| Compound | Space group | Case | measured | Method | Result |
|---|---|---|---|---|---|
| PbMgSe₂ | Pmn2₁ | - | - | rev-vdW-DF2 | ΔE vs. competing phases 47 meV atom⁻¹ |
| TlRhS₂ | R-3m | - | - | r2SCAN | heat of formation -0.52 eV atom⁻¹ |
| Ba₆WO₆(O₂)₃ | R-3 | - | - | HSE06 | calculated direct gap Eg^dir 4.06 eV |
| alpha-ruthenium tetraphosphide | P2₁/c | - | - | r2SCAN | conduction-band density of states effective mass 3.07 m₀; lightest principal electron mass 0.50 m₀; maximum directional electron effective mass 2.52 m₀; vertical energy gap from the conduction band edge to the next band up 1.25 eV; hole density-of-states effective mass 1.65 m₀; lowest hole effective mass in any crystal direction 0.41 m₀ |
| Na₃AgBr₄ | Pm-3m | - | - | r2SCAN, of the electrons alone | n 1.825; birefringence magnitude 0.000 |
| MoP₃ | Pnma | - | - | r2SCAN | magnetic moment per atom 0.00 μB per atom |
| thallium(I) tellurite | P3 | - | - | r2SCAN | lightest principal electron mass 0.52 m₀; maximum directional electron effective mass 1.50 m₀; conduction-band density of states effective mass 1.63 m₀; vertical energy gap from the conduction band edge to the next band up 1.94 eV; closest approach in energy of the next band to the lowest conduction band in the vicinity of the CBM 1.47 eV; lowest hole effective mass in any crystal direction 0.51 m₀ |
| zirconium oxide sulfide | P2₁3 | - | - | rev-vdW-DF2 | heat of formation -2.68 eV atom⁻¹ |
| Tl2Zn3SeS4 | R3m | - | - | r2SCAN+rVV10 | mean atomic volume 22.1 Å³/atom |
| Tl₂SrI₄ | I4/mmm | - | - | r2SCAN+rVV10, harmonic | lowest zone-centre optical mode frequency calculated with r2SCAN (negative if imaginary) 28 cm^-1; highest Γ-point phonon frequency without LO-TO splitting (r2SCAN) 94 cm^-1; r2SCAN minimum phonon frequency ω_min over cell-doubling modes (< 0 if imaginary) 12 cm^-1; softest unstable phonon frequency calculated with the r2SCAN functional (negative, or 0 if there is none) 0 cm^-1; max. phonon freq. (r2SCAN) 124 cm^-1; ⟨ωph⟩ (r2SCAN) 58 cm^-1 |
| HgCd₂Br₆ | P-31m | - | - | r2SCAN+rVV10 | calculated EP at the smallest direct gap 0.00 eV |
| Rh6TlAs4 | P-6m2 | - | - | r2SCAN | density 10.79 g cm⁻³; ΔE vs. competing phases 66 meV atom⁻¹; E_coh 4.62 eV atom⁻¹; DOS at the Fermi level 0.45 per eV per atom |
| ordered Mg₀.₅Zn₀.₅Te | Pmn2₁ | - | - | r2SCAN+rVV10 | magnetic moment per atom 0.00 μB per atom |
| Ba₂IrNbO₆ | Fm-3m | - | - | r2SCAN, of the electrons alone | birefringence magnitude 0.000; n 2.625 |
| wurtzite copper monoiodide | P6₃mc | - | CuI (sphalerite, F-43m): band gap = 2.95 eV (298 K, direct) | HSE06 | calculated bandgap energy 2.64 eV |
| RhTe₆Cl₃ | R-3c | - | - | r2SCAN+D4 | conduction-band density of states effective mass 3.40 m₀; closest approach in energy of the next band to the lowest conduction band in the vicinity of the CBM 0.00 eV; lightest principal electron mass 0.65 m₀; maximum directional electron effective mass 1.70 m₀; vertical energy gap from the conduction band edge to the next band up 0.11 eV; hole density-of-states effective mass 1.13 m₀ |
| rhombohedral sodium hexafluoroarsenate(V) | R-3 | gap: own, wavelength: 589, thickness: 500 | - | r2SCAN with independent particles and r2SCAN's gap, at long wavelengths | static refractive index in the independent-particle approximation 1.40; independent-particle birefringence Δn in the long-wavelength limit 0.000 |
| Ca₂PdTiO₆ | R3 | - | - | r2SCAN, of the electrons alone, at long wavelengths | n 2.315; birefringence magnitude 0.390 |
| Cs₃AgPb₉ | P-62m | - | - | r2SCAN | heat of formation -0.17 eV atom⁻¹ |
| BiCuSe₂ | Pnma | - | - | r2SCAN+rVV10 | relative coherence contribution to the lattice thermal conductivity at room temperature (dispersion-corrected r2SCAN) 7 %; mode-averaged phonon linewidth normalized by frequency at room temperature in r2SCAN with van der Waals corrections 4.6 %; phonon mean free path at 50% cumulative lattice thermal conductivity at room temperature (BTE, r2SCAN) 45.5 nm; Tr(κL)/3 of the isotopically pure material at room temperature (BTE, r2SCAN functional) 1.50 W/m-K; Γ_4ph/Γ_total of heat-carrying phonons at room temperature (r2SCAN, BTE) 17 %; lattice thermal conductivity along the most conductive direction at room temperature (BTE, r2SCAN) 2.22 W/m-K |
| As2P2S4 | C2/c | - | - | r2SCAN | mean atomic volume 26.4 Å³/atom |
| TlPbBr₃ | Cmcm | - | - | r2SCAN+rVV10 | static dielectric constant κ 19.4 |
| HoIn | Pm-3m | - | - | r2SCAN | density 9.00 g cm⁻³; ΔE vs. competing phases 9 meV atom⁻¹; DOS at the Fermi level 0.46 per eV per atom |
| Mg₅TaO₃N₃ | Cm | gap: HSE06, wavelength: 1550, thickness: 500 | - | r2SCAN+rVV10 | calculated EP at the smallest direct gap 1.49 eV |